First-principles data

KRuO3 (P2_1/c), +1% biaxial strain parallel to (001) / DFT-LDA (remark: doubtful: the k-mesh, or the interpolation on it, may be too coarse) / largest single-site spin moment (m_max): 0.140 Bohr magnetons
TiFeNi2 (I4/mmm) / r2SCAN meta-GGA (remark: doubtful) / polycrystalline longitudinal sound velocity: 6.271 km/s / polycrystalline transverse sound velocity: 3.419 km/s / elastic-constant Debye temperature T_D: 497.4 K
Pt3Cu2Zn3 (Immm) / SevenNet-l3i5 (machine-learned potential) (remark: without LO-TO splitting) / highest optical phonon frequency at Γ: 220 cm^-1
ScSiSe3 (R-3) / PET-MAD-S 1.6+D3(BJ) (machine-learned potential) / ΔE_f: -1.2 eV per atom
Hf2ZrMoN2 (Amm2) / r2SCAN meta-GGA / ΔE_f: -1.1 eV per atom
pyrochlore Lu2Pt2O7 / revPBE0 / calculated E_gap: 4.1 eV
LaAg4In (Cmmm) / PET-OMat-S (machine-learned potential) / lowest Γ-point phonon frequency excluding acoustic modes (imaginary reported as negative): 24.53 cm^-1
TaTi3SiC2 (Cmcm) / HSE06 hybrid DFT / calculated E_gap: 0.0 eV
Ti5MoRu4 (P4/mmm) / GGA-PBEsol / lowest Γ-point phonon frequency excluding acoustic modes (imaginary reported as negative): 64.66 cm^-1
Ta5Mn4Fe (P4/mmm) / r2SCAN meta-GGA / magnetic moment: 0.1 μB per atom
LaPt3 (Pm-3m) / rVV10+U+SOC / calculated E_gap: 0.0 eV
CdZnTe2 (P-4m2), +2% uniaxial strain along [110] / GLLB-SC / electron band mass: 0.09 m₀
Y3Tl (Pm-3m) / DFT-LDA (remark: without LO-TO splitting) / highest optical phonon frequency at Γ: 178 cm^-1
LiTaRhTl (F-43m) / vdW-DF-C09 / electron band mass: 3.22 m₀
La2CrAlO6 (P4/mmm), same cell size and shape as Ac2CrAlO6 / mTASK / calculated E_gap: 1.6 eV
Ru2NiCu2Al5 (Cm) / SevenNet-l3i5 (machine-learned potential) / bulk elastic modulus: 134 GPa